- amorphous HfO2 with 6.7 OH per nm², (cyclopentadienyl)indium adsorbed on a full inhibitor layer of (dimethylamino)trimethylsilane (bound by SiMe3(NMe2) + H* → SiC3H9* + C2H7N; 2.5 per nm²), less one molecule per cell,, 1.19 nm² cell: transition-state theory on r²SCAN+rVV10 (remark: not checked against measurements; one patch of a glass that a learned potential made; with estimated vibrations) activation energy of non-dissociative desorption at 250 °C (Arrhenius) 0.63 eV, log₁₀ of the Arrhenius prefactor for desorption of the intact molecule, in s⁻¹, at 250 °C 16.1, decadic logarithm of the molecular desorption rate constant in s⁻¹ at 150 °C 8.6, decadic logarithm of the molecular desorption rate constant in s⁻¹ at 250 °C 10.1, decadic logarithm of the molecular desorption rate constant in s⁻¹ at 350 °C 11.0
- methylated amorphous SiO2 (a model of SiOCH), with 2.8 Si-CH3 and 1.4 OH per nm², reaction O-H* + Ru(tmm)(CO)3 → O-Ru(CO)3(tmm·H)* (Ru(tmm)(CO)3 = tricarbonyl(trimethylenemethane)ruthenium) at a full inhibitor layer of (3-aminopropyl)triethoxysilane (bound by APTES + H* → SiC7H18NO2* + C2H6O; 0.7 per nm²), 1.45 nm² cell: rev-vdW-DF2//r²SCAN+rVV10 (remark: not checked against measurements; one patch of a glass that a learned potential made; the slab may have a lower form) ETS relative to the separated reactants 1.01 eV, activation energy from the adsorbed state 1.61 eV, change in transition-state energy on inhibition, inhibited minus uninhibited, most favourable site on each surface 0.54 eV, reaction energy before product desorption, relative to the separated reactants 0.06 eV
- clean TiN(100), reaction C2H5O* → C2H5* + O* at a full inhibitor layer of ethanol (bound by EtOH → C2H5O* + ½ H2; 6.7 per nm²), A = 1.78 nm² per cell: transition-state theory on r²SCAN+rVV10 (remark: this method missed its lab check on layers' densities and losses; the product can fall back, so it assumes a further step that takes 1 s; the products may lie far above their lowest places; with estimated vibrations) log10 of the site-normalised net rate (s⁻¹) at 150 °C, parallel reactions not considered -9.0, log10 of the site-normalised net rate (s⁻¹) at 250 °C, parallel reactions not considered -5.6, log10 of the site-normalised net rate (s⁻¹) at 350 °C, parallel reactions not considered -4.6, log10 of the site-normalised net rate (s⁻¹) at 450 °C, parallel reactions not considered -3.9
- bare Ru(0001), tris(acetylacetonato)rhodium adsorbed on a full inhibitor layer of (dimethylamino)trimethylsilane (bound by SiMe3(NMe2) → SiC5H14N* + ½ H2; 1.9 per nm²), less one molecule per cell,, 1.57 nm² cell, gas at 10 Pa: transition-state theory on r²SCAN+rVV10 (remark: not checked against measurements; with estimated vibrations) log10(θ) at adsorption-desorption equilibrium for the intact molecule, 250 °C, reactions ignored 0.0
- Cu(111) (clean surface), (1-ethyl-1,4-cyclohexadiene)(ethylbenzene)ruthenium adsorbed on a full inhibitor layer of acetic acid (bound by AcOH → C2H3O2* + ½ H2; 6.7 per nm²), less one molecule per cell,, surface cell area 1.48 nm², p = 10 Pa: transition-state theory on rev-vdW-DF2//r²SCAN+rVV10 (remark: not checked against measurements; with estimated vibrations) log10(θ) at adsorption-desorption equilibrium for the intact molecule, 250 °C, reactions ignored -10.5
- bare W(110), reaction Mo(cht)(CO)3 → C10H7MoO3* + H* (by C-H scission; Mo(cht)(CO)3 = tricarbonyl(cycloheptatriene)molybdenum) at a full inhibitor layer of pyridine (bound by pyridine → C5H4N* + ½ H2; 4.7 per nm²), 1.48 nm² cell, gas at 10 Pa: transition-state theory on r²SCAN+rVV10 (remark: not checked against measurements; a product has no bond to the surface, and might desorb; the inhibitors move aside, over an unknown barrier; the reference layer relaxed to a lower form; with estimated vibrations) log10 of the site-normalised net rate (s⁻¹) at 150 °C, parallel reactions not considered -29.6, log10 of the site-normalised net rate (s⁻¹) at 250 °C, parallel reactions not considered -24.9, log10 of the site-normalised net rate (s⁻¹) at 350 °C, parallel reactions not considered -21.6